First-principles data

Ge₂NbSb [#160]; DFT-PBE; density of electronic states g(E) within roughly 0.2 eV on either side of the Fermi level 0.662 states/eV per atom; mean carrier speed at the Fermi energy 3.283 10⁵ m/s
BiLiPdRh [#216]; PW91; density of electronic states g(E) within roughly 0.2 eV on either side of the Fermi level 0.724 states/eV per atom; mean carrier speed at the Fermi energy 4.204 10⁵ m/s
AsGaInN [#6], uniaxial [010] strain of +1%; DFT-PBE; density of electronic states g(E) within roughly 0.2 eV on either side of the Fermi level 0.096 states/eV per atom
ordered W₀.₈Mo₀.₂C [#8]; DFT-r2SCAN; density of electronic states g(E) within roughly 0.2 eV on either side of the Fermi level 0.148 states/eV per atom
S₂Se₂SnV, atomically thin sheet; DFT-PBEsol; density of electronic states g(E) within roughly 0.2 eV on either side of the Fermi level 0.447 states/eV per atom
PbCdTe2 [R-3m], -0.75% biaxial strain in the (0001) plane; DFT-PBEsol (remark: doubtful); density of electronic states g(E) within roughly 0.2 eV on either side of the Fermi level 0.132 states/eV per atom
Ga₃La [#221]; AM05 (remark: doubtful); density of electronic states g(E) within roughly 0.2 eV on either side of the Fermi level 0.511 states/eV per atom
MoZrN2 [Pnnm], on the lattice of MoRuN2; DFT-r2SCAN; density of electronic states g(E) within roughly 0.2 eV on either side of the Fermi level 0.365 states/eV per atom
Se (selenium) [#221], under biaxial strain of +2.4% in the (001) plane; DFT-PBE; density of electronic states g(E) within roughly 0.2 eV on either side of the Fermi level 0.535 states/eV per atom; ⟨σ∥⟩ (tension positive) 3.072 GPa
NbCrSi [P-62m], on the lattice of NbCrGe; DFT-PBE; density of electronic states g(E) within roughly 0.2 eV on either side of the Fermi level 0.560 states/eV per atom
MoSi2-type AlAu₂ [#139]; DFT-PBEsol; density of electronic states g(E) within roughly 0.2 eV on either side of the Fermi level 0.239 states/eV per atom; mean carrier speed at the Fermi energy 11.41 10⁵ m/s; m.p. 790.8 K [observed: AlAu2 (phase not stated): melting point = 624 °C]
NbTaCSi [Pmm2], on the lattice of NbWCSi; DFT-r2SCAN; density of electronic states g(E) within roughly 0.2 eV on either side of the Fermi level 0.402 states/eV per atom; mean carrier speed at the Fermi energy 3.045 10⁵ m/s
Mg3Cd [Pm-3m], +2.4% uniaxial strain along [001], other dimensions held; PBEsol+SOC; density of electronic states g(E) within roughly 0.2 eV on either side of the Fermi level 0.421 states/eV per atom; mean carrier speed at the Fermi energy 10.29 10⁵ m/s
C₂N₃Nb₂W₃ [#6], under biaxial strain of +3% in the (010) plane; DFT-PBEsol; density of electronic states g(E) within roughly 0.2 eV on either side of the Fermi level 0.165 states/eV per atom
Al₂Ti [#71], lattice parameters set to NiAl₂ values; DFT-PBEsol; density of electronic states g(E) within roughly 0.2 eV on either side of the Fermi level 1.380 states/eV per atom; mean carrier speed at the Fermi energy 2.476 10⁵ m/s
PbSiSn₂ [#25], under biaxial strain of -1.5% in the (001) plane; DFT (LDA) (remark: doubtful); density of electronic states g(E) within roughly 0.2 eV on either side of the Fermi level 0.055 states/eV per atom
NbS₄W [#187]; GFN1-xTB (tight binding); density of electronic states g(E) within roughly 0.2 eV on either side of the Fermi level 0.740 states/eV per atom; Hill-averaged shear modulus GH 21.63 GPa; aggregate Young's modulus Y (VRH) 57.59 GPa; C11 153.8 GPa; C12 41.04 GPa; C13 14.26 GPa
AgGaLiPt [#216]; TPSS; density of electronic states g(E) within roughly 0.2 eV on either side of the Fermi level 0.325 states/eV per atom; mean carrier speed at the Fermi energy 9.963 10⁵ m/s
AlAsGaN [#156], uniaxial [0001] strain of -1.5%; DFT-PBE; density of electronic states g(E) within roughly 0.2 eV on either side of the Fermi level 0.102 states/eV per atom; energy relative to the unstrained structure 2.165 meV per atom; uniaxial stress (+ tensile, − compressive) -2.756 GPa
ordered BaPd₂P₀.₅As₁.₅ [#99]; DFT-PBE (remark: doubtful); density of electronic states g(E) within roughly 0.2 eV on either side of the Fermi level 0.407 states/eV per atom
ordered Sn₀.₅Ge₀.₂₅Si₀.₂₅ [#160], uniaxial [0001] strain of -1%; DFT (LDA); density of electronic states g(E) within roughly 0.2 eV on either side of the Fermi level 0.181 states/eV per atom; energy relative to the unstrained structure 0.959 meV per atom; uniaxial stress (+ tensile, − compressive) -0.977 GPa
SiGe [P63/mmc]; DFT (LDA); density of electronic states g(E) within roughly 0.2 eV on either side of the Fermi level 0.365 states/eV per atom; mean carrier speed at the Fermi energy 11.20 10⁵ m/s; Hill-averaged shear modulus GH 31.85 GPa; aggregate Young's modulus Y (VRH) 84.88 GPa
Cu₃Ir₃Mn₂ [#115], at p = 15 GPa; WC; density of electronic states g(E) within roughly 0.2 eV on either side of the Fermi level 0.697 states/eV per atom; DOS spin polarization near EF 33.73 %; highest spin moment of any atom 2.904 μ_B
HfSi₂ (hafnium disilicide) [#191]; DFT-r2SCAN; density of electronic states g(E) within roughly 0.2 eV on either side of the Fermi level 0.496 states/eV per atom; mean carrier speed at the Fermi energy 7.917 10⁵ m/s; structural energy difference relative to the Cmcm form 431.7 meV per atom
BPd₂ [#140]; DFT-PBEsol; density of electronic states g(E) within roughly 0.2 eV on either side of the Fermi level 0.399 states/eV per atom
O₆RuSr₂Zr [#87], under biaxial strain of +1.5% in the (001) plane; DFT-r2SCAN; density of electronic states g(E) within roughly 0.2 eV on either side of the Fermi level 0.279 states/eV per atom; DOS spin polarization near EF -100 %; highest spin moment of any atom 1.466 μ_B; energy relative to the unstrained structure 5.382 meV per atom; ⟨σ∥⟩ (tension positive) 4.637 GPa
AuNi₅Sn₂ [#38]; vdW-DF-cx; density of electronic states g(E) within roughly 0.2 eV on either side of the Fermi level 0.652 states/eV per atom
beta-LiPb [Pm-3m], -3.6% uniaxial strain along [110], other dimensions held; DFT-PBEsol; density of electronic states g(E) within roughly 0.2 eV on either side of the Fermi level 0.334 states/eV per atom; mean carrier speed at the Fermi energy 13.94 10⁵ m/s; energy relative to the unstrained structure 6.484 meV per atom; uniaxial stress (+ tensile, − compressive) -2.582 GPa
A15 GaMo₃ [#223], under biaxial strain of -2% in the (001) plane; DFT-PBE; density of electronic states g(E) within roughly 0.2 eV on either side of the Fermi level 0.445 states/eV per atom; energy relative to the unstrained structure 20.02 meV per atom; ⟨σ∥⟩ (tension positive) -10.60 GPa
ordered Ca₀.₅Sr₀.₅MnO₃ [#123]; DFT-PBE (remark: not the ground state; doubtful); density of electronic states g(E) within roughly 0.2 eV on either side of the Fermi level 0.224 states/eV per atom; DOS spin polarization near EF 80.66 %
CuIn2Sn2 [I4/mmm]; rSCAN; density of electronic states g(E) within roughly 0.2 eV on either side of the Fermi level 0.406 states/eV per atom
Al₃Ir₂Mn₃ [#187]; DFT-PBE; density of electronic states g(E) within roughly 0.2 eV on either side of the Fermi level 0.599 states/eV per atom; DOS spin polarization near EF -30.26 %; highest spin moment of any atom 3.306 μ_B